Q: What does HSE06 give for monoclinic InMoTe3 in Pm, No. 6?
A: The calculated energy band gap is 1.05 eV.

Q: What does r²SCAN+U give for rhombohedral LiCrGe2O6 in R-3, No. 148?
A: The bulk elastic modulus is 86 GPa.

Task: estimate the HSE06 result for trigonal BSO4F in P3, No. 143.
Answer: calculated smallest valence-to-conduction band separation at the same k-point 9.29 eV

Task: estimate the a learned potential, quasi-harmonic to first order, on a structure that the potential relaxed and DFT didn't result for cubic Cs2CaHgF6 in Fm-3m, No. 225.
Answer: MLIP-predicted c-axis CTE at 300 K 13.2 10⁻⁶/K